{"compound": "trigonal HfPtS6Zr", "space_group": "P3m1", "system": "(0001) plane strained biaxially by +0.75%", "method": "rVV10", "strain energy [meV atom⁻¹]": 1.290, "half-trace of the in-plane stress tensor (compression negative) [GPa]": 1.258}
{"compound": "orthorhombic CN4Si2", "space_group": "Aea2", "system": "-2.4% strain applied along the [100] axis", "method": "r2SCAN+rVV10", "strain energy [meV atom⁻¹]": 3.279, "uniaxial stress (tension positive) [GPa]": -3.337}
{"compound": "tetragonal Mg3Se5Zn2", "space_group": "I-4m2", "system": "+2% strain applied along the [110] axis", "method": "TM", "strain energy [meV atom⁻¹]": 0.951, "uniaxial stress (tension positive) [GPa]": 0.674}
{"compound": "Ge3Si5", "space_group": "R3m", "system": "+0.8% uniaxial strain along [0001]", "method": "PET-OMAD-S (machine-learned potential)", "strain energy [meV atom⁻¹]": 0.556, "uniaxial stress (tension positive) [GPa]": 1.086}
{"compound": "RbLaIn2Cl6", "space_group": "R3", "system": "-0.8% biaxial strain in the (10-10) plane", "method": "DFT (PBEsol)", "strain energy [meV atom⁻¹]": 0.109, "half-trace of the in-plane stress tensor (compression negative) [GPa]": -0.064}
{"compound": "B-type scandium(III) oxide", "system": "+1.5% strain applied along the [001] axis", "method": "PET-OMAD-S (machine-learned potential)", "strain energy [meV atom⁻¹]": 2.251, "uniaxial stress (tension positive) [GPa]": 4.360}
{"compound": "stishovite (SiO2)", "space_group": "P42/mnm", "system": "-1% uniaxial strain along [100]", "method": "SCAN", "strain energy [meV atom⁻¹]": 0.923, "uniaxial stress (tension positive) [GPa]": -3.545}
{"compound": "rhombohedral STeZn2", "space_group": "R3m", "system": "(10-10) plane strained biaxially by +2%", "method": "DFT (r2SCAN)", "strain energy [meV atom⁻¹]": 6.580, "half-trace of the in-plane stress tensor (compression negative) [GPa]": 2.211}
{"compound": "tetragonal aluminium phosphide", "space_group": "P4_2/mnm", "system": "+3% biaxial strain in (100), no Poisson relaxation", "method": "r2SCAN+D3(BJ)-ATM", "strain energy [meV atom⁻¹]": 23.32, "half-trace of the in-plane stress tensor (compression negative) [GPa]": 5.550}
{"compound": "gallium antimonide", "system": "(001) plane strained biaxially by -2%", "method": "PET-OMat-S (machine-learned potential)", "strain energy [meV atom⁻¹]": 6.220, "half-trace of the in-plane stress tensor (compression negative) [GPa]": -1.642}
{"compound": "tetragonal cadmium diarsenide", "space_group": "I4_122", "system": "-0.75% strain applied along the [110] axis", "method": "DFT (PBEsol)", "strain energy [meV atom⁻¹]": 0.268, "uniaxial stress (tension positive) [GPa]": -0.465}
{"compound": "AlN", "space_group": "F-43m", "system": "+0.75% uniaxial strain along [111]", "method": "DFT (PBEsol)", "strain energy [meV atom⁻¹]": 0.734, "uniaxial stress (tension positive) [GPa]": 3.115}
{"compound": "rhombohedral Cd4S2SeTe", "space_group": "R3m", "system": "+1.5% axial strain along [1-100] at fixed cross-section", "method": "Stillinger-Weber (force field)", "strain energy [meV atom⁻¹]": 1.757, "uniaxial stress (tension positive) [GPa]": 1.356}
{"compound": "rock-salt BaO", "space_group": "Fm-3m", "system": "+1% biaxial strain in the (110) plane", "method": "DFT (PBEsol)", "strain energy [meV atom⁻¹]": 1.659, "half-trace of the in-plane stress tensor (compression negative) [GPa]": 1.355}
{"compound": "Cs2PdH4", "space_group": "P42/mnm", "system": "+3.6% uniaxial strain along [001]", "method": "DFT (PBEsol)", "strain energy [meV atom⁻¹]": 1.271, "uniaxial stress (tension positive) [GPa]": 0.491}
{"compound": "1:2 ordered perovskite barium calcium tantalate", "system": "sheared by +3% between the [1-100] and [11-20] axes", "method": "r2SCAN+SOC", "strain energy [meV atom⁻¹]": 3.447, "shear component of the stress tensor [GPa]": 2.503}
{"compound": "niobium gallium carbide MAX phase", "space_group": "P6_3/mmc", "system": "(10-10) plane strained biaxially by +2.4%", "method": "CHGNet 0.3.0 (machine-learned potential)", "strain energy [meV atom⁻¹]": 5.268, "half-trace of the in-plane stress tensor (compression negative) [GPa]": 2.605}
{"compound": "monoclinic BaNbO8P2", "space_group": "C2/m", "system": "+0.75% strain applied along the [100] axis", "method": "hybrid DFT (HSE06)", "strain energy [meV atom⁻¹]": 0.151, "uniaxial stress (tension positive) [GPa]": 0.462}
{"compound": "zircon-type yttrium orthovanadate", "system": "sheared by +1.5% between the [001] and [100] axes", "method": "DFT (PBEsol)", "strain energy [meV atom⁻¹]": 0.423, "shear component of the stress tensor [GPa]": 0.687}
{"compound": "rhombohedral Al2In3P4Sb", "space_group": "R3m", "system": "+4.5% biaxial strain in (0001), no Poisson relaxation", "method": "PET-OMAD-S (machine-learned potential)", "strain energy [meV atom⁻¹]": 42.09, "half-trace of the in-plane stress tensor (compression negative) [GPa]": 5.481}
{"compound": "tetragonal zirconium oxide", "system": "(100) plane strained biaxially by +2%", "method": "rigid-ion Morse (force field)", "remark": "doubtful", "strain energy [meV atom⁻¹]": 14.02, "half-trace of the in-plane stress tensor (compression negative) [GPa]": 9.803}
{"compound": "cubic AlLa3O", "space_group": "Pm-3m", "system": "sheared by +1.12% between the [110] and [001] axes", "method": "PET-MAD-S 1.6 (machine-learned potential)", "strain energy [meV atom⁻¹]": 0.423, "shear component of the stress tensor [GPa]": 0.465}
{"compound": "chalcopyrite AIS", "space_group": "I-42d", "system": "(001) plane strained biaxially by -3%", "method": "DFT (PBEsol)", "strain energy [meV atom⁻¹]": 6.726, "half-trace of the in-plane stress tensor (compression negative) [GPa]": -1.492}
{"compound": "trigonal S3Se5W4", "space_group": "P3m1", "system": "+2.4% biaxial strain in (0001), no Poisson relaxation", "method": "rVV10", "strain energy [meV atom⁻¹]": 16.38, "half-trace of the in-plane stress tensor (compression negative) [GPa]": 5.128}